1. La₄Ni₆Au₂SiGe₇ in I4̄2m, #121, biaxially strained by +1% in the (001) plane: HSE density of states within about 0.4 eV of the Fermi energy 0.378 states/eV per atom, energy relative to the unstrained structure 1.903 meV atom⁻¹, half-trace of the in-plane stress tensor (compression negative) 1.621 GPa
2. NiAg₂Cu₂Ir₂ in P1, #1, Cm ordering, 82% unlike pairs: GGA-PBEsol density of states within about 0.4 eV of the Fermi energy 1.126 states/eV per atom
3. CoCuAgAl₃ in I4/mmm, #139: GGA-PBEsol density of states within about 0.4 eV of the Fermi energy 0.380 states/eV per atom, arithmetic mean of the Voigt and Reuss shear moduli 52.70 GPa, Hill-averaged Young's modulus 140.4 GPa, C11 244.2 GPa, C12 58.79 GPa, C13 124.3 GPa
4. HfPdFeGa in I-4m2, +1.2% shear strain between [001] and [110]: HSE density of states within about 0.4 eV of the Fermi energy 0.244 states/eV per atom, maximum site-projected spin moment 2.768 μB
5. Pt₂NiAgCo₈ in P2/m, #10, uniaxially strained by +1% along [010]: HISS density of states within about 0.4 eV of the Fermi energy 0.251 states/eV per atom, degree of spin polarisation around E_F -33.76 %, maximum site-projected spin moment 2.437 μB
6. Nb₂RuIrO₈ in Imm2, #44, +1.5% equibiaxial strain in (001), other strain components zero: TM density of states within about 0.4 eV of the Fermi energy 0.226 states/eV per atom, degree of spin polarisation around E_F -31.37 %, maximum site-projected spin moment 0.661 μB, energy relative to the unstrained structure 8.079 meV atom⁻¹, half-trace of the in-plane stress tensor (compression negative) 7.925 GPa
7. Ni6CoSi7 in P4/mmm: HSE density of states within about 0.4 eV of the Fermi energy 0.224 states/eV per atom
8. Sc₂ZrNiCu₂Ga₃ in Cm, #8: r²SCAN density of states within about 0.4 eV of the Fermi energy 0.457 states/eV per atom, ΔE vs. Amm2 order -1.329 meV atom⁻¹